- Sn3(BO3)4 in R-3: r2SCAN+rVV10 formation enthalpy -2.1 eV/atom
- Ti3VC3N in I4132: PBEsol D_calc 5.39 g/cm3, decomposition energy ΔE_d (compound minus competing phases) 18 meV per atom, Fermi-level density of states 0.31 per eV per atom
- CaTe in P63/mmc: r2SCAN+rVV10 D_calc 4.31 g/cm3, decomposition energy ΔE_d (compound minus competing phases) 42 meV per atom, cohesive energy (E_coh) 4.24 eV/atom [lab value: CaTe (B1, Fm-3m): density = 4.33 g/cm³; CaTe (Fm-3m): cohesive energy = 662 kJ/mol (heats of formation)]
- InSbO3 in R-3: rev-vdW-DF2 volume 17 Å³ per atom
- Y4Ga2SiSb in Cmcm: r2SCAN modulus of elasticity in shear 47 GPa, elastic modulus 115 GPa
- ilmenite NaSbO3 in R-3, element: Na: r2SCAN binding energy E_b of the least strongly bound sodium atom 5.88 eV, extraction voltage of the most weakly bound Na atom 5.88 V, negative of the relaxation volume of the lowest-energy Na vacancy -4.5 Å^3, change in total magnetization of the cell upon extraction of one sodium atom 1 Bohr magnetons, initial Na extraction voltage 5.88 V
- SrAu4Zn2 in I4/mmm, (321) surface: r2SCAN surface formation energy 0.8 J m-2
- KNaBa7Al12O24Te in R3m: r2SCAN, harmonic minimum optical phonon frequency at q = 0 (r2SCAN, imaginary given as negative) 19 cm^-1, highest Γ-point phonon frequency without LO-TO splitting (r2SCAN) 953 cm^-1, r2SCAN frequency of the softest cell-doubling mode (imaginary shown as negative) 21 cm^-1, r²SCAN minimum phonon frequency (negative if imaginary, otherwise set to 0) 0 cm^-1, maximum phonon frequency (r2SCAN) 954 cm^-1, average phonon frequency ⟨ω⟩ calculated with r2SCAN 388 cm^-1